Simulation summary

compound, system, theory, remark, net number of Ir atoms deposited per unit area per cycle at 400 °C [atoms/nm²]
thermal Ir ALD on Ir(111) using (MeCp)Ir(COD) followed by O₂ and then CH₃OH, "doses: 10 Pa for 2 s then 100 Pa for 10 s then 100 Pa for 10 s, with 5 s purges, cod: 1,5-cyclooctadiene", a mean-field microkinetic model on optB88-vdW//rev-vdW-DF2 (worse than guessing on published processes), "this model missed its lab check; the model has no sink for the precursor's carbon, so any that stays limits growth; etching; that may be false, as this functional puts deposition too far uphill; the outcome rests on a by-product's vapour pressure, which is very unsure; etching may be this functional's error", -2.1